Simulation summary

Pd$_{9}$AgBi$_{2}$ (No. 123), at 8 GPa by HSE06 → calculated band gap 0.00 eV
Na5CoSeO2 (No. 123) by HSE06 → calculated band gap 2.17 eV
MnSeSN$_{3}$Cl$_{2}$ (No. 2) by r2SCAN+rVV10 → volume 18.6 Å³ per atom
VMo8 (I4/mmm) by PBEsol → density of states within about 0.2 eV of the Fermi level 0.554 states/eV per atom, shear modulus (Hill average) 124.1 GPa, Young's modulus (Hill average) 323.2 GPa, elastic constant C11 491.1 GPa, elastic constant C12 168.5 GPa, elastic constant C13 160.9 GPa
TeS (No. 1) by TM → calculated smallest direct gap 1.229 eV
Sc$_{2}$FeCo$_{3}$ (No. 166), +0.8% biaxial strain in the (0001) plane by PBEsol → density of states within about 0.2 eV of the Fermi level 1.163 states/eV per atom, spin polarisation near the Fermi level -20.47 %, largest spin moment on one atom 1.958 μB, magnetocrystalline anisotropy (positive for an easy axis) -0.084 meV/atom, magnetocrystalline anisotropy per volume (positive for an easy axis) -1.015 MJ/m³, orbital moment of the most magnetic element 0.041 μB
ZrSeTe (No. 156), -1.2% biaxial strain in the (0001) plane by r2SCAN+rVV10 → lattice constant a 3.832 Å, lattice constant c 19.68 Å, density 5.927 g/cm³, mean distance to the nearest neighbour 2.780 Å, shortest distance from Te to its first shell of neighbours 2.884 Å, longest distance from Te to its first shell of neighbours 2.907 Å
Mo4IrRhNi2 (P4/mmm) by HSEsol → bulk modulus 313 GPa
CaSe$_{2}$ (No. 15) by LDA (remark: doubtful: it includes the strain energy of another functional's geometry) → energy of formation -1.29 eV per atom
Cs$_{2}$HfO$_{3}$ (No. 63) by r²SCAN → lowest optical phonon at the zone centre (negative if imaginary) 43.53 cm⁻¹, mean electronic relative permittivity 3.280, long-wavelength refractive index (mean over directions) 1.811
TiSn$_{2}$O$_{6}$ (No. 149) by HSE06 (remark: doubtful: it includes the strain energy of another functional's geometry) → energy relative to the P-31m order with 67% unlike pairs -55.29 meV/atom
SbAs$_{3}$Te$_{6}$ (No. 11), +2.4% biaxial strain in the (001) plane by r2SCAN0 → calculated smallest direct gap 1.574 eV